| Crystal | Space group | Case | Functional | Result |
|---|---|---|---|---|
| orthorhombic strontium trisulfide (SrS<sub>3</sub>) | No. 41 | P substitutional on S (PS), site 4a: 0 0 0.46 | HSE06 | ε(0/-) − E<sub>v</sub> 1.00 eV; E<sub>c</sub> − ε(0/-) 1.02 eV |
| ferroelectric orthorhombic zirconia | - | Au substitutional on Zr (AuZr) | HSE06 | ε(2-/3-) − E<sub>v</sub> 3.30 eV; E<sub>c</sub> − ε(2-/3-) 2.20 eV |